r2SCAN+rVV10 run on monoclinic NaUS3 in P21/m finished: uranium 6d occupation number per atom = 2.6, uranium 5f occupation number per atom = 2.8, uranium 5f band centre (filled states only, valence band top at zero) = -0.84 eV, sulfur 3p occupation number per atom = 4.5, sulfur 3p band centre (filled states only, valence band top at zero) = -1.81 eV
r2SCAN run on orthorhombic Ag14ZnSn in Amm2 finished: silver 4d occupation number per atom = 9.9, centroid of the occupied Ag 4d PDOS (E_F = 0) = -4.84 eV, zinc 3d occupation number per atom = 10, centroid of the occupied Zn 3d PDOS (E_F = 0) = -7.72 eV, tin 5s occupation number per atom = 1.7, centroid of the occupied Sn 5s PDOS (E_F = 0) = -7.66 eV